Relaxed structures from a DFT study of these cases:
- C on Ga's site with added H near the interface of SiO2 on the polar faces of GaN
- C on Ga's site near the interface of SiO2 on the polar faces of GaN

They can include metastable forms and reference structures, such as a clean host or a free molecule. Learned potentials proposed many of the starting structures, and made any amorphous part.

A periodic cell (CGa78H7N75O73Si33, charge +3, net moment 1 μB), relaxed in r2SCAN:
267
Lattice="11.4786 0 0 -0.4415 11.4701 0 0.483 -0.349 25.1699" pbc="T T T"
N 2.32 8.849 0.424
N 8.489 7.223 0.537
N 4.607 11.127 0.602
N 9.407 4.203 0.721
N 3.253 5.735 0.734
N 0.145 6.481 0.722
N 5.423 8.03 0.689
N 6.299 4.957 0.79
N 1.893 0.452 0.852
N 10.318 1.188 0.914
N 7.214 1.95 0.881
N 4.126 2.726 0.915
N 1.025 3.466 0.857
N 10.722 9.566 0.856
N 7.731 10.368 0.861
Ga 4.078 9.366 1.218
Ga 3.723 0.89 1.338
Ga 8.077 5.466 1.33
Ga 1.898 7.072 1.269
Ga 10.287 7.739 1.277
Ga 7.217 8.567 1.34
Ga 1.045 10.082 1.335
Ga 6.773 0.136 1.385
Ga 8.997 2.445 1.444
Ga 2.777 3.988 1.436
Ga 11.154 4.746 1.382
Ga 5.004 6.242 1.414
Ga 0.569 1.702 1.502
Ga 5.894 3.214 1.472
Ga 9.466 10.894 1.512
N 4.11 9.329 3.225
N 3.696 0.897 3.326
N 11.169 4.736 3.34
N 8.086 5.518 3.297
N 4.994 6.263 3.337
N 1.914 7.062 3.263
N 10.264 7.783 3.274
N 7.202 8.548 3.296
N 1.048 10.068 3.304
N 6.769 0.137 3.351
N 0.598 1.679 3.425
N 8.972 2.456 3.397
N 5.881 3.204 3.397
N 2.781 3.974 3.365
N 9.434 10.851 3.441
Ga 3.213 5.767 3.94
Ga 0.136 6.535 3.922
Ga 5.426 8.058 3.913
Ga 1.928 0.383 3.965
Ga 10.303 1.181 4.029
Ga 7.206 1.924 3.994
Ga 4.106 2.686 3.988
Ga 1.013 3.474 3.999
Ga 9.401 4.253 3.982
Ga 6.335 4.995 3.968
Ga 8.518 7.287 3.97
Ga 2.38 8.824 3.953
Ga 10.765 9.549 3.962
Ga 7.65 10.33 3.977
Ga 4.563 11.091 3.956
N 1.915 0.38 5.926
N 7.198 1.937 5.936
N 4.095 2.691 5.948
N 1 3.463 5.935
N 9.385 4.271 5.935
N 6.322 4.99 5.913
N 3.215 5.748 5.885
N 0.136 6.543 5.906
N 5.434 8.017 5.89
N 10.782 9.563 5.925
N 4.579 11.086 5.945
N 10.3 1.174 5.981
N 8.489 7.312 5.961
N 2.415 8.835 5.952
N 7.65 10.327 5.953
Ga 3.67 0.891 6.543
Ga 8.961 2.473 6.537
Ga 5.872 3.215 6.549
Ga 2.752 3.978 6.548
Ga 11.165 4.744 6.542
Ga 4.977 6.229 6.505
Ga 1.922 7.039 6.51
Ga 9.445 10.829 6.539
Ga 6.789 0.162 6.556
Ga 0.613 1.672 6.567
Ga 8.053 5.52 6.597
Ga 10.273 7.809 6.557
Ga 7.142 8.571 6.568
Ga 4.2 9.303 6.578
Ga 1.055 10.083 6.589
N 6.825 0.205 8.519
N 3.667 0.881 8.501
N 0.638 1.658 8.531
N 8.957 2.492 8.47
N 5.852 3.221 8.504
N 2.704 3.974 8.498
N 11.154 4.738 8.494
N 4.926 6.091 8.459
N 1.948 7.045 8.451
N 10.207 7.825 8.52
N 9.485 10.819 8.497
N 8.004 5.544 8.577
N 6.937 8.655 8.623
N 4.51 9.262 8.65
N 1.104 10.066 8.582
H 5.112 7.016 8.818
Ga 10.303 1.205 9.024
Ga 0.14 6.544 9.022
Ga 7.209 2.003 9.134
Ga 4.058 2.721 9.064
Ga 9.384 4.258 9.144
Ga 0.968 3.452 9.198
Ga 3.171 5.714 9.178
Ga 8.451 7.304 9.236
Ga 2.386 8.745 9.19
Ga 10.787 9.546 9.233
Ga 7.741 10.481 9.194
Ga 4.631 11.253 9.151
Ga 1.937 0.396 9.256
Ga 6.266 4.954 9.252
C 5.698 8.758 9.31
N 5.66 8.518 10.63
N 10.267 1.227 10.898
N 3.994 2.77 10.946
N 0.242 6.552 10.887
N 7.158 1.994 11.078
N 9.357 4.246 11.083
N 3.211 5.764 11.102
N 2.42 8.799 11.121
N 7.811 10.464 11.118
N 4.565 11.241 11.109
N 0.894 3.446 11.24
N 8.509 7.297 11.181
N 1.95 0.419 11.312
N 6.212 4.952 11.282
N 10.815 9.503 11.26
Ga 4.138 9.438 11.356
Ga 11.105 4.874 11.635
Ga 6.843 0.218 11.73
Ga 8.953 2.447 11.685
Ga 5.732 3.074 11.746
Ga 10.364 7.615 11.71
Ga 9.598 10.958 11.702
Ga 3.751 1.077 11.796
Ga 0.45 1.587 11.753
Ga 2.69 3.959 11.795
Ga 8.018 5.478 11.802
Ga 1.901 7.006 11.828
Ga 7.346 8.707 11.783
Ga 1.108 10.053 11.949
Ga 4.789 5.891 12.139
O 10.597 6.09 13.064
O 10.995 0.36 13.198
O 4.859 2.046 13.216
H 2.873 4.013 13.311
H 1.713 6.911 13.333
O 8.907 1.942 13.42
O 6.615 -0.098 13.45
O 8.155 5.335 13.578
O 7.195 8.928 13.571
O 1.429 9.713 13.671
O 4.803 6.464 13.813
Si 9.805 0.9 14.26
Si 9.585 5.587 14.267
Si 7.013 10.351 14.366
O 8.499 11.034 14.647
Si 4.931 2.418 14.837
O 6.014 3.647 14.875
O 10.131 4.218 14.898
O 3.514 10.642 14.934
O 3.119 8.074 14.967
Si 2.349 9.498 14.967
Si 3.898 6.685 15.18
O 3.47 2.891 15.332
O 2.825 5.458 15.279
O 9.614 6.806 15.321
O 10.528 1.658 15.483
O 0.953 3.485 15.647
O 5.409 1.187 15.748
O 6.066 10.224 15.68
Si 10.863 3.194 15.92
Si 2.458 4.011 15.927
O 7.349 5.821 16.048
Si 4.704 11.065 15.968
Si 6.748 4.3 16.183
O 1.479 9.609 16.302
Si 8.49 6.926 16.472
O 4.767 6.771 16.567
O 8.126 8.5 16.643
O 7.874 3.268 16.692
O 10.426 9.853 16.833
O 5.589 4.424 17.315
O 10.322 3.374 17.447
O 2.567 4.149 17.505
Si 0.417 9.575 17.494
Si 8.951 9.635 17.48
O 4.195 10.768 17.47
O 8.026 10.953 17.655
Si 5.248 5.912 17.891
O 9.086 6.475 17.904
Si 8.798 3.188 18.037
O 0.473 8.135 18.253
O 0.815 10.748 18.547
O 6.576 6.405 18.72
O 8.573 1.796 18.802
Si 2.696 4.883 18.922
O 4.029 5.811 18.939
Si 4.817 -0.152 18.984
Si 7.945 0.319 18.963
O 9.311 9.185 19.003
O 6.348 0.343 19.105
O 8.326 4.337 19.085
Si 8.111 5.944 19.09
O 3.883 1.165 19.194
O 1.423 5.825 19.228
Si 0.946 7.328 19.578
O 2.836 3.655 19.945
O 3.985 10.112 20.026
Si 1.089 -0.149 20.053
O 1.486 1.416 20.165
Si 2.971 2.077 20.182
O 2.205 8.112 20.228
O 8.052 11.064 20.315
Si 9.333 10.088 20.356
O 8.576 6.563 20.505
O 10.61 11.062 20.523
O 11.193 7.194 20.642
Si 2.813 9.431 20.932
O 1.643 10.544 21.073
Si 9.736 7.372 21.296
O 9.35 8.937 21.481
O 3.719 2.054 21.62
O 5.49 0.084 22.295
O 3.217 8.996 22.469
Si 4.662 1.388 22.687
O 9.71 6.79 22.847
O 5.873 2.287 23.365
O 5.69 8.948 23.391
O 11.141 4.531 23.546
O 1.175 7.575 23.479
O 4.992 4.337 23.596
O 8.48 4.49 23.608
O 2.384 4.948 23.584
O 1.107 1.182 23.745
O 9.749 2.217 23.668
O 7.001 6.514 23.689
O 4.362 6.802 23.749
O 7.784 -0.25 23.825
Si 2.264 8.696 23.764
O 9.909 10.621 23.834
Ga 5.603 10.688 23.795
O 3.688 0.859 23.9
Ga 0.821 5.847 23.925
O 8.244 8.616 23.867
O 1.519 10.143 23.903
Ga 6.741 4.481 24.017
Si 8.592 7.055 23.97
Ga 10.84 0.871 24.101
Si 9.853 3.759 24.068
Si 3.816 5.314 24.12
Si 5.747 7.564 24.096
Si 2.254 0.216 24.263
Si 8.442 10.159 24.257
H 7.725 1.561 25.026
H 1.505 3.068 25.002
H 11.154 9.341 25.009
H 4.67 2.409 25.068

A periodic cell (CGa78H7N75O73Si33, charge +4), relaxed in r2SCAN:
267
Lattice="11.4786 0 0 -0.4415 11.4701 0 0.483 -0.349 25.1699" pbc="T T T"
N 2.286 8.846 0.411
N 8.442 7.203 0.507
N 4.579 11.115 0.588
N 9.366 4.182 0.689
N 6.238 4.889 0.728
N 3.21 5.731 0.693
N 0.1 6.479 0.689
N 5.394 8.013 0.666
N 1.873 0.458 0.831
N 0.99 3.466 0.83
N 10.691 9.558 0.82
N 7.704 10.352 0.847
N 10.298 1.184 0.893
N 7.183 1.928 0.879
N 4.09 2.718 0.933
Ga 8.007 5.434 1.249
Ga 1.858 7.063 1.229
Ga 10.238 7.73 1.229
Ga 4.05 9.348 1.183
Ga 3.699 0.88 1.326
Ga 11.107 4.74 1.336
Ga 4.979 6.208 1.345
Ga 7.181 8.547 1.304
Ga 1.01 10.087 1.295
Ga 6.743 0.116 1.363
Ga 8.965 2.433 1.416
Ga 2.741 3.992 1.403
Ga 0.548 1.702 1.475
Ga 5.86 3.187 1.488
Ga 9.441 10.888 1.476
N 8.047 5.489 3.247
N 1.877 7.044 3.224
N 10.234 7.771 3.237
N 4.067 9.321 3.196
N 6.736 0.123 3.333
N 3.663 0.888 3.314
N 2.748 3.966 3.341
N 11.131 4.721 3.306
N 4.966 6.247 3.295
N 7.167 8.531 3.287
N 1.002 10.067 3.267
N 0.566 1.672 3.405
N 8.939 2.435 3.379
N 5.852 3.187 3.409
N 9.404 10.842 3.412
Ga 1.898 0.37 3.944
Ga 6.304 4.985 3.949
Ga 3.186 5.758 3.906
Ga 0.105 6.516 3.884
Ga 8.499 7.247 3.902
Ga 5.37 8.045 3.87
Ga 2.329 8.81 3.909
Ga 10.73 9.534 3.931
Ga 7.624 10.325 3.929
Ga 4.529 11.076 3.941
Ga 10.277 1.167 4.011
Ga 7.177 1.902 3.989
Ga 4.07 2.675 3.976
Ga 0.984 3.467 3.975
Ga 9.366 4.233 3.951
N 1.881 0.372 5.903
N 7.166 1.913 5.935
N 4.066 2.693 5.934
N 0.976 3.453 5.914
N 9.354 4.243 5.914
N 6.298 4.99 5.903
N 3.191 5.744 5.855
N 0.098 6.516 5.87
N 8.482 7.269 5.919
N 5.369 8.033 5.883
N 2.329 8.82 5.877
N 10.729 9.547 5.896
N 7.62 10.313 5.936
N 4.538 11.089 5.909
N 10.271 1.151 5.966
Ga 7.13 8.532 6.331
Ga 6.739 0.135 6.55
Ga 3.635 0.893 6.532
Ga 0.585 1.664 6.55
Ga 8.93 2.447 6.529
Ga 5.844 3.209 6.539
Ga 2.727 3.979 6.536
Ga 11.133 4.724 6.523
Ga 4.944 6.23 6.491
Ga 1.883 7.03 6.473
Ga 10.26 7.79 6.531
Ga 9.412 10.813 6.538
Ga 8.032 5.492 6.589
Ga 4.077 9.323 6.601
Ga 1 10.077 6.562
N 4.926 6.151 8.45
N 1.915 7.03 8.41
N 6.784 0.151 8.517
N 3.634 0.928 8.483
N 0.616 1.66 8.51
N 8.926 2.446 8.464
N 5.844 3.236 8.499
N 2.699 3.992 8.489
N 11.134 4.707 8.478
N 10.246 7.798 8.502
N 4.036 9.408 8.522
N 0.984 10.091 8.547
N 9.443 10.8 8.498
N 8.019 5.509 8.577
H 5.03 7.128 8.712
N 7.069 8.542 8.825
Ga 10.297 1.186 9.019
Ga 0.166 6.503 9.004
Ga 7.167 1.969 9.132
Ga 4.048 2.728 9.059
Ga 9.381 4.196 9.141
Ga 2.326 8.787 9.084
Ga 4.545 11.163 9.072
Ga 1.919 0.388 9.223
Ga 0.97 3.442 9.185
Ga 3.167 5.741 9.156
Ga 10.752 9.536 9.243
Ga 6.255 4.975 9.251
Ga 8.63 7.17 9.292
Ga 7.735 10.532 9.256
C 6.268 8.411 9.764
N 10.283 1.198 10.894
N 4.011 2.742 10.944
N 0.267 6.499 10.872
N 5.722 8.287 10.86
N 7.166 1.944 11.079
N 9.373 4.208 11.081
N 3.24 5.742 11.088
N 2.401 8.757 11.057
N 4.594 11.186 11.074
N 0.917 3.419 11.229
N 8.579 7.256 11.233
Ga 4.113 9.403 11.208
N 7.832 10.416 11.18
N 1.964 0.393 11.285
N 6.235 4.929 11.279
N 10.828 9.473 11.279
Ga 11.123 4.833 11.636
Ga 0.475 1.566 11.746
Ga 8.96 2.409 11.683
Ga 5.748 3.049 11.745
Ga 9.637 10.951 11.733
Ga 6.833 0.175 11.762
Ga 3.773 1.034 11.766
Ga 2.714 3.939 11.784
Ga 8.04 5.425 11.825
Ga 1.93 6.987 11.79
Ga 10.446 7.575 11.753
Ga 1.144 10.028 11.935
Ga 7.585 8.696 12.026
Ga 4.82 5.891 12.131
O 10.654 6.058 13.075
O 11.014 0.366 13.21
O 4.912 2.02 13.21
H 2.893 4.012 13.302
H 1.737 6.924 13.304
O 8.934 1.956 13.43
O 6.199 11.256 13.469
O 8.202 5.322 13.594
O 1.486 9.741 13.662
O 4.845 6.478 13.799
O 7.388 8.899 13.774
Si 9.843 0.934 14.286
Si 9.629 5.588 14.286
Si 7.077 10.359 14.474
O 8.531 11.097 14.725
Si 4.979 2.422 14.831
O 6.061 3.653 14.867
O 10.174 4.234 14.935
O 3.141 8.073 14.939
Si 2.392 9.51 14.969
O 3.564 10.644 14.962
Si 3.937 6.695 15.165
O 3.513 2.897 15.311
O 2.87 5.46 15.26
O 9.649 6.837 15.302
O 10.59 1.686 15.491
O 1.001 3.506 15.673
O 5.457 1.198 15.75
O 6.107 10.245 15.762
Si 2.512 4.017 15.928
Si 10.914 3.214 15.953
O 7.39 5.845 16.036
Si 4.732 11.085 16.007
Si 6.793 4.318 16.176
O 1.522 9.609 16.304
Si 8.532 6.952 16.466
O 4.8 6.792 16.552
O 7.919 3.293 16.697
O 8.187 8.529 16.658
O 10.486 9.885 16.853
O 5.628 4.449 17.3
O 10.364 3.381 17.475
O 2.651 4.164 17.502
Si 0.476 9.611 17.513
Si 9.014 9.656 17.504
O 4.206 10.814 17.504
O 8.095 10.976 17.68
Si 5.29 5.936 17.879
O 9.133 6.483 17.889
Si 8.832 3.208 18.052
O 0.52 8.177 18.287
O 0.885 10.801 18.549
O 6.619 6.437 18.695
O 8.598 1.821 18.822
Si 2.749 4.902 18.922
O 4.075 5.841 18.932
Si 4.87 -0.142 19.026
Si 8.004 0.331 18.99
O 9.376 9.202 19.023
O 6.409 0.321 19.131
O 8.357 4.364 19.092
Si 8.15 5.972 19.079
O 1.463 5.833 19.204
O 3.964 1.183 19.271
Si 0.985 7.329 19.589
O 2.888 3.68 19.949
O 4.037 10.098 20.04
Si 1.16 -0.118 20.069
O 2.256 8.094 20.24
O 1.589 1.433 20.253
Si 3.069 2.115 20.253
O 8.123 11.083 20.34
Si 9.407 10.11 20.374
O 8.606 6.611 20.483
O 10.675 11.1 20.524
O 11.237 7.17 20.657
Si 2.858 9.42 20.934
O 1.686 10.527 21.073
Si 9.773 7.38 21.299
O 9.443 8.956 21.497
O 3.867 2.175 21.665
O 5.461 0.106 22.293
O 3.239 8.983 22.475
Si 4.777 1.483 22.761
O 9.691 6.768 22.839
O 5.699 8.956 23.384
O 5.964 2.297 23.539
O 4.927 4.469 23.469
O 11.076 4.54 23.525
O 2.316 5.002 23.547
O 1.131 7.614 23.471
O 9.73 2.2 23.633
O 8.383 4.431 23.606
O 6.968 6.533 23.644
O 1.111 1.196 23.728
O 7.771 -0.247 23.817
O 4.283 6.881 23.756
O 8.26 8.62 23.84
Si 2.26 8.7 23.752
O 9.9 10.628 23.835
Ga 5.587 10.692 23.771
O 3.709 0.921 23.905
Ga 6.63 4.089 23.937
Ga 0.747 5.876 23.876
Si 8.529 7.037 23.924
O 1.554 10.17 23.881
Si 9.791 3.747 24.026
Ga 10.842 0.876 24.064
Si 3.756 5.368 24.067
Si 5.733 7.548 24.056
Si 2.28 0.246 24.233
Si 8.428 10.155 24.236
H 7.667 1.54 25.022
H 1.474 3.064 24.974
H 11.12 9.334 24.973
H 4.658 2.394 25.088

A periodic cell (CGa78H7N75O73Si33, charge +1, net moment 1 μB), relaxed in r2SCAN:
267
Lattice="11.4786 0 0 -0.4415 11.4701 0 0.483 -0.349 25.1699" pbc="T T T"
N 2.278 8.876 0.44
N 8.437 7.223 0.522
N 4.572 11.144 0.608
N 9.358 4.208 0.721
N 3.202 5.764 0.729
N 0.094 6.508 0.728
N 5.39 8.036 0.697
N 1.863 0.492 0.845
N 6.229 4.909 0.76
N 10.679 9.585 0.835
N 10.29 1.209 0.917
N 7.173 1.952 0.911
N 0.99 3.497 0.86
N 7.698 10.374 0.851
N 4.09 2.758 0.974
Ga 4.048 9.376 1.208
Ga 3.693 0.917 1.333
Ga 7.992 5.458 1.282
Ga 1.858 7.088 1.266
Ga 10.226 7.757 1.262
Ga 7.178 8.569 1.327
Ga 1 10.12 1.304
Ga 6.74 0.136 1.382
Ga 8.956 2.454 1.443
Ga 2.741 4.03 1.447
Ga 11.101 4.765 1.367
Ga 4.977 6.229 1.378
Ga 0.539 1.73 1.501
Ga 5.86 3.216 1.538
Ga 9.426 10.911 1.503
N 4.061 9.348 3.22
N 3.649 0.928 3.322
N 11.127 4.743 3.331
N 8.036 5.517 3.286
N 4.968 6.283 3.329
N 1.877 7.063 3.26
N 10.22 7.792 3.263
N 7.163 8.553 3.292
N 0.985 10.1 3.271
N 6.738 0.141 3.353
N 0.557 1.704 3.427
N 8.932 2.456 3.401
N 2.748 4.014 3.387
N 9.382 10.862 3.435
N 5.851 3.222 3.459
Ga 0.096 6.541 3.905
Ga 5.382 8.081 3.91
Ga 2.307 8.842 3.902
Ga 10.713 9.559 3.945
Ga 4.517 11.121 3.929
Ga 1.887 0.402 3.953
Ga 10.266 1.185 4.029
Ga 7.172 1.922 4.012
Ga 4.062 2.709 4
Ga 0.983 3.497 4.003
Ga 9.358 4.257 3.968
Ga 6.292 5.028 4.005
Ga 3.206 5.803 3.967
Ga 8.477 7.283 3.959
Ga 7.604 10.322 3.987
N 1.872 0.399 5.913
N 0.999 3.479 5.942
N 9.364 4.248 5.926
N 3.25 5.803 5.942
N 0.108 6.532 5.887
N 8.462 7.292 5.949
N 5.37 8.102 5.903
N 2.29 8.851 5.863
N 10.711 9.563 5.904
N 4.518 11.146 5.891
N 10.267 1.157 5.984
N 7.159 1.931 5.955
N 4.064 2.727 5.955
N 6.281 5.043 5.977
N 7.592 10.296 5.972
Ga 3.621 0.932 6.537
Ga 8.929 2.453 6.541
Ga 11.141 4.738 6.534
Ga 1.888 7.061 6.492
Ga 10.249 7.797 6.541
Ga 4.035 9.382 6.477
Ga 6.729 0.141 6.554
Ga 0.577 1.686 6.565
Ga 5.844 3.235 6.558
Ga 2.751 4.027 6.567
Ga 8.055 5.502 6.611
Ga 5.001 6.353 6.618
Ga 7.108 8.522 6.615
Ga 0.97 10.106 6.559
Ga 9.377 10.811 6.553
N 1.943 7.058 8.425
N 3.942 9.487 8.431
N 6.748 0.119 8.515
N 3.609 0.955 8.493
N 0.594 1.674 8.526
N 8.925 2.425 8.471
N 5.85 3.238 8.51
N 2.768 4.082 8.515
N 11.162 4.703 8.481
N 10.254 7.78 8.501
N 0.951 10.116 8.545
N 9.355 10.746 8.509
N 8.076 5.457 8.576
N 5.202 6.506 8.713
N 6.978 8.341 8.704
H 4.665 8.793 8.702
Ga 10.254 1.131 9.017
Ga 0.172 6.502 9.006
Ga 7.173 1.934 9.133
Ga 4.054 2.756 9.076
Ga 9.413 4.172 9.146
Ga 2.243 8.816 9.114
Ga 4.517 11.219 9.097
Ga 1.893 0.407 9.228
Ga 1.006 3.465 9.192
Ga 3.263 5.855 9.209
Ga 8.548 7.203 9.235
Ga 10.71 9.527 9.223
Ga 7.591 10.282 9.198
Ga 6.336 4.951 9.281
C 5.821 7.686 9.36
N 5.626 7.902 10.817
N 10.258 1.139 10.893
N 0.269 6.485 10.869
N 4.018 2.717 10.957
N 7.151 1.914 11.077
N 9.398 4.157 11.085
N 3.262 5.738 11.108
N 2.414 8.758 11.052
N 7.761 10.324 11.12
N 4.572 11.103 11.067
N 0.935 3.397 11.216
N 8.571 7.208 11.193
Ga 4.212 9.251 11.217
N 1.957 0.375 11.282
N 6.27 4.89 11.272
N 10.823 9.448 11.26
Ga 11.145 4.807 11.62
Ga 6.821 0.123 11.702
Ga 0.456 1.537 11.718
Ga 8.949 2.368 11.676
Ga 10.407 7.555 11.702
Ga 9.572 10.871 11.691
Ga 3.775 0.998 11.755
Ga 5.748 3.059 11.751
Ga 2.75 3.956 11.797
Ga 8.067 5.393 11.797
Ga 1.932 6.975 11.796
Ga 7.338 8.56 11.823
Ga 4.964 6.192 11.9
Ga 1.145 10.005 11.921
O 10.666 6.016 13.061
O 11.001 0.301 13.182
O 4.904 1.994 13.211
H 2.791 3.918 13.318
H 1.709 6.936 13.3
O 6.659 -0.16 13.441
O 8.947 1.926 13.432
O 8.216 5.278 13.579
O 7.287 8.876 13.613
O 4.842 6.51 13.688
O 1.487 9.736 13.661
Si 9.844 0.869 14.253
Si 9.643 5.545 14.257
Si 7.06 10.309 14.371
O 8.53 11.02 14.675
Si 4.992 2.385 14.82
O 6.081 3.613 14.854
O 10.176 4.195 14.933
O 3.16 8.056 14.938
Si 2.402 9.483 14.952
O 3.563 10.63 14.964
Si 3.981 6.674 15.069
O 2.917 5.433 15.211
O 3.541 2.863 15.341
O 9.672 6.795 15.283
O 10.596 1.628 15.465
O 1.018 3.465 15.625
O 5.481 1.166 15.747
O 6.115 10.195 15.692
Si 10.932 3.159 15.915
Si 2.527 4.006 15.885
O 7.422 5.803 16.026
Si 4.761 11.049 15.983
Si 6.813 4.28 16.153
O 1.54 9.572 16.301
Si 8.559 6.918 16.442
O 4.852 6.749 16.47
O 8.214 8.496 16.633
O 7.937 3.254 16.681
O 10.509 9.868 16.852
O 5.652 4.413 17.282
O 10.39 3.326 17.448
O 2.608 4.172 17.463
Si 0.502 9.591 17.512
Si 9.03 9.631 17.481
O 4.263 10.775 17.493
O 8.105 10.947 17.662
Si 5.306 5.917 17.817
O 9.158 6.461 17.87
Si 8.857 3.176 18.027
O 0.532 8.166 18.305
O 0.922 10.795 18.529
O 6.635 6.409 18.654
O 8.615 1.794 18.807
Si 2.766 4.883 18.887
O 4.084 5.836 18.863
Si 4.896 -0.19 19.024
Si 8.025 0.301 18.979
O 9.382 9.178 19.003
O 6.435 0.282 19.139
O 8.389 4.341 19.063
Si 8.165 5.95 19.052
O 1.482 5.81 19.214
O 3.997 1.139 19.273
Si 1 7.304 19.602
O 2.945 3.653 19.897
O 4.053 10.038 20.013
Si 1.204 -0.13 20.056
O 1.643 1.418 20.259
Si 3.132 2.099 20.264
O 2.267 8.062 20.256
O 8.16 11.065 20.325
Si 9.442 10.089 20.353
O 8.612 6.595 20.456
O 10.709 11.083 20.483
O 11.239 7.129 20.656
Si 2.882 9.39 20.946
O 1.71 10.499 21.056
Si 9.774 7.353 21.298
O 9.476 8.939 21.474
O 3.946 2.204 21.657
O 5.332 0.054 22.332
O 3.242 8.95 22.479
Si 4.815 1.495 22.8
O 9.656 6.754 22.829
O 5.725 8.976 23.418
O 4.901 4.481 23.523
O 1.105 7.665 23.511
O 9.745 2.24 23.644
O 6.032 2.252 23.575
O 11.052 4.593 23.563
O 2.308 5.059 23.576
O 1.095 1.213 23.733
O 8.35 4.44 23.652
O 6.959 6.574 23.661
O 7.775 -0.232 23.814
O 4.262 6.926 23.808
O 8.314 8.642 23.837
Si 2.272 8.721 23.775
Ga 5.587 10.718 23.774
O 9.899 10.662 23.833
O 3.68 1.057 23.949
Ga 0.742 5.918 23.927
Si 8.517 7.054 23.941
O 1.619 10.219 23.876
Ga 6.589 4.019 23.969
Ga 10.833 0.906 24.105
Si 9.773 3.782 24.062
Si 3.759 5.4 24.098
Si 5.722 7.573 24.091
Si 2.29 0.302 24.25
Si 8.431 10.178 24.245
H 1.487 3.097 25.006
H 11.097 9.355 24.988
H 7.625 1.576 25.054
H 4.657 2.445 25.128
